DFT results

| crystal | space group | theory | result |
|---|---|---|---|
| strontium aluminum tantalum oxide (SrAlTaO₅) | C2/c | DFT-HSE06 | calculated Eg (direct) 5.66 eV |
| Pd-In-Sn compound PdIn₃Sn₄ | I4/mmm | r²SCAN+rVV10 | G 8 GPa; modulus of elasticity 24 GPa |
| Zr-Tc-Ru compound Zr₂TcRu | Fm-3m | linear response in PBEsol | total EPC strength 0.18 |
| strontium zinc oxide (SrZn₂O₃) | Cmc2₁ | r²SCANh | volume 14.1 Å^3/atom |
| Mo₃GdBaKO₁₂ | Cc | r²SCAN+U, with HSE06's ε∞ | frequency of the highest optical mode at the Γ point (LO–TO splitting included) 964 cm-1 |
| Bi₂Te₂O₇ | C2/m | DFT-HSE06 | formation energy -1.04 eV per atom |
| Ba3Ga4O9 | P-1 | a fit to the RPA's screening (on r²SCAN's bands) | range-separation parameter 1.32 Å⁻¹ |
| Hf5C4N | Immm | DFT-r2SCAN | magnetization M 0.00 μB/atom |